Computed values

Compound & Symmetry & System & Theory & Remark & Result \\
\hline
HfO$_{2}$ & Pca2$_{1}$, orthorhombic & copper in an interstitial position (Cu$_{i}$), at the energy minimum of the migration path & r2SCAN meta-GGA & not checked against measurements & relaxation volume (charge state +1, electron reservoir at the VBM) 9.0 Å^3; relaxation volume (charge state +1, electron reservoir at the CBM) 10.8 Å^3 \\
amorphous HfO$_{2}$/amorphous SiO$_{2}$ stack sandwiched between TiN(001) electrodes with 1.7 additional oxygen atoms/nm² & - & N atom (bonded to 6 Ti at 2.09 to 2.13 Å; 3.0 Å from the defect's centre; 2.1 Å into the electrode from the electrode's outer plane against the amorphous HfO2) at O on N's site (4.2 Å into the electrode from the electrode's outer plane against the amorphous HfO2) in a stack & LAK ΔSCF on r2SCAN geometries & atoms' shifts narrowly missed their lab check; one small model of the interface & N 1s core-electron binding energy (CEBE) from the Fermi level, with one-line calibration to experiment 397.27 eV; N 1s core-level shift relative to the mean binding energy inside the defect-free electrode 0.15 eV \\
the gas-phase reaction Nb(NtBu)(OiPr)3 → Nb(NtBu)H(OiPr)2 + Me2CO & - & - & transition-state theory on ωB97M-V//PBE0-D3(BJ) & not checked against measurements; the saddle lies below the separated products & log10 k∞ (s⁻¹) at 200 °C -6.0; log10 k∞ (s⁻¹) at 300 °C -2.5; log10 k∞ (s⁻¹) at 400 °C 0.0 \\
a-ZrO$_{2}$/a-Al$_{2}$O$_{3}$ stack & - & Zr atom (bonded to 5 O at 1.97 to 2.26 Å and 1 H at 1.97 Å; bonded to the added H; 0.9 Å into the amorphous ZrO2 from the interface) at interstitial H (charge -1; 0.1 Å into the amorphous Al2O3 from the interface) in a stack & PBEsol ΔSCF on HSE06 geometries & atoms' shifts narrowly missed their lab check; one small model of the interface & Zr 3d core-level shift (CLS) referenced to the same atom in the defect-free cell -0.40 eV; initial-state term of ΔE$_{B}$(Zr 3d) relative to the same atom in the defect-free model -0.36 eV; Zr 3d chemical shift due to final-state effects, relative to the same atom in the defect-free system -0.04 eV \\
wurtzite ZnO & P63mc & Ru on Zn's site, charge +3, spin 1/2, about Cs symmetry, nucleus: O with 1 Ru at 1.77 Å and 2 Zn at 2.17 Å, 1.77 Å from the atom with the most spin & DD-PBE0 on HSE06 geometries & the sign means little, as η is near 1 & ¹⁷O nuclear quadrupole coupling e²Qq/h -4.38 MHz \\
180°-twisted ZrSe$_{2}$ bilayer with AbC AcB stacking & - & stacking written from the bottom layer up, anion sites capitalized, field-effect doping with two symmetric gates, 300 K electronic temperature, no relaxation upon doping, top vacuum referenced to bottom vacuum, both extrapolated to the midpoint between the two surface atomic planes & DFT-LDA & the same calculation in r2SCAN+rVV10 missed its lab check & electrostatic potential step at p = 3×10¹³ cm⁻² 72.3 mV; electrostatic potential step at p = 1×10¹³ cm⁻² 90.5 mV; electrostatic potential step at p = 0.3×10¹³ cm⁻² 108.1 mV; electrostatic potential step without doping 112.0 mV; potential jump when doped with 0.3×10¹³ e⁻/cm² 100.2 mV; potential jump when doped with 1×10¹³ e⁻/cm² 68.7 mV \\
clean (001)-oriented C54 TiSi$_{2}$ surface & - & surface Si atom (bonded to 2 Si and 3 Ti, and to C of the adsorbate; 0.3 Å above the adsorbate-free surface's top heavy atom) beside reacted GaEt3 (split into C4H10Ga (on Si and Ti) and C2H5 (on Si and Ti)), θ = 0.64 nm⁻² & r2SCAN+rVV10 & the thin slab distorts; the surface is metastable, as it has a lower form; other products may be lower & minimum Si–Si bond length 2.42 Å; max. Si-Si bond distance 2.46 Å; minimum Si–Ti bond length 2.65 Å; distance from Si to its farthest bonded Ti neighbor 2.86 Å; surface–adsorbate Si–C bond length 1.95 Å \\
adsorbed cyclo[C(CH)CHCHCHCH] on the Si-terminated PtSi(011) surface (axes b < a < c) & - & - & rev-vdW-DF2 & this method missed its lab check & formation energy relative to CH$_{4}$(g) and H$_{2}$(g) 6.25 eV \\
the gas-phase dissociation SnMe2(iPr) → SnMe2 + iPr & - & - & B2GP-PLYP-D3(BJ)//ωB97X-D3(BJ) & not checked against measurements & bond cleavage energy at 0 K 1.31 eV \\
BF3 adsorbed on Mo(110) & - & - & rev-vdW-DF2 & - & zero-point energy change on adsorption (ΔZPE) -0.02 eV; total net Bader charge summed over the adsorbate atoms -0.82 e; work-function difference between the surface with and without the adsorbate, one adsorbate per 1.12 nm² 0.18 eV; highest-frequency harmonic mode of the adsorbate 1022 cm^-1 \\
a-In–Ga–Zn–O with cation ratio In:Ga:Zn = 5:1:3 & - & O atom (bonded to 1 In, 1 Ga and 2 Zn; 3.98 Å from the defect) at interstitial H (charge -1; as a hydroxyl; nearest metals Zn at 2.4 Å, Ga at 2.5 Å, In at 2.6 Å, In at 2.7 Å and In at 2.8 Å) & HSE06 on r2SCAN geometries & such values missed their lab check; a learned potential made the glass; metals trap two of the electrons, and in HSE06 such forms are almost never as stable as charge +1 & ¹⁷O C_Q 3.46 MHz \\
hydrolysis of the Si-Si bond in SiH$_{2}$(OH)-SiH$_{2}$SiH$_{3}$ (a cluster model of silicon) in aqueous solution & - & +3 explicit H2O, pure H2O, direct, no adduct & ωB97M-V/SMD//B3LYP-D4 & this method missed its lab check & largest free energy barrier at 25 °C measured from the reactants or any preceding minimum 91.0 kJ/mol; per-bond log10 TST rate (rate in s⁻¹) in water alone at T = 25 °C -3.1 \\
reaction Rh(cod)(Cp)* + O* → Rh(cyclo[CCH2CH2CHCHCH2CH2CH])(Cp)* + OH* on Rh(211) & - & cod: 1,5-cyclooctadiene & r2SCAN+rVV10//rev-vdW-DF2 & the same calculation in rev-vdW-DF2 missed its lab check; the slab's lower magnetic state isn't used & transition-state energy relative to the separately adsorbed reactants 0.66 eV \\
the reaction NCCHO* → HCO* + CN* on Cu(111) & - & - & r2SCAN+rVV10//rev-vdW-DF2 & the same calculation in rev-vdW-DF2 missed its lab check & forward activation barrier from the adsorbed reactant 0.72 eV; transition-state energy relative to the gas-phase reactant -0.41 eV \\
amorphous In-Zn oxide (In:Zn = 1:3) & - & In atom (bonded to 4 O; to 5 O without the defect; 2.46 Å from the defect) at an O vacancy holding two H (charge +2; as one H on metal and a hydroxyl; the missing O was bonded to 2 In and 2 Zn; nearest metals Zn at 1.8 Å, Zn at 2.3 Å, In at 2.5 Å, In at 2.6 Å and Zn at 2.8 Å) & HSE06 on r2SCAN geometries & such values missed their lab check, which had only other elements; a learned potential made the glass & indium-115 quadrupolar coupling C_Q -158 MHz \\
PH$_{3}$ on a-SiO$_{2}$ with 4.1 F per nm² & - & undissociated, 0.69 molecules/nm² & RPBE-D3//r2SCAN+rVV10 & not checked against measurements; one small patch, and a learned potential made the glass; the surface is metastable, as it has a lower form & adsorption energy, defined as E(adsorbate/surface) − E(surface) − E(free adsorbate) -0.26 eV \\